Computed values

Within GGA-PBEsol, LaY (R3m) ((0001) biaxial strain, ε = -1.5%) is found to have a density of states within about 0.2 eV of the Fermi level of 1.425 states/eV per atom, an energy relative to the unstrained cell of 4.092 meV/atom and a mean in-plane stress, positive in tension of -1.343 GPa.

ordered Ti0.5Zr0.5Se2 (P-6m2) was studied in r²SCAN (remark: doubtful), where its density of states within about 0.2 eV of the Fermi level equals 0.191 states/eV per atom.

TaPt2S4Se2 (P-3m1) was studied in PBE+D3(BJ), where its density of states within about 0.2 eV of the Fermi level equals 0.330 states/eV per atom.

Mn6ZnAlC2 (P4/mmm) was studied in WC, where its density of states within about 0.2 eV of the Fermi level equals 0.809 states/eV per atom, its spin polarisation near the Fermi level equals -39.14 % and its largest spin moment on one atom equals 2.107 μB.

Within GGA-PBEsol, AgCu4 (C2/m) ((100) biaxial strain, ε = -1%) is found to have a density of states within about 0.2 eV of the Fermi level of 0.286 states/eV per atom, an energy relative to the unstrained cell of 1.655 meV/atom and a mean in-plane stress, positive in tension of -2.076 GPa.

Within WC, HfZrCN (P4/mmm) is found to have a density of states within about 0.2 eV of the Fermi level of 0.236 states/eV per atom and a mean Fermi velocity of 8.489 10⁵ m/s.

HfVPtSe6 (P3m1) was studied in PBE+D3(BJ), where its density of states within about 0.2 eV of the Fermi level equals 0.329 states/eV per atom, its spin polarisation near the Fermi level equals 65.24 % and its largest spin moment on one atom equals 1.354 μB.

TaW (Cmmm) (uniaxial strain ∥ [100]: +3%, transverse dimensions constant) was studied in GGA-PBEsol, where its density of states within about 0.2 eV of the Fermi level equals 0.744 states/eV per atom, its mean Fermi velocity equals 6.334 10⁵ m/s, its energy relative to the unstrained cell equals 16.48 meV/atom and its uniaxial stress, positive in tension equals 10.65 GPa.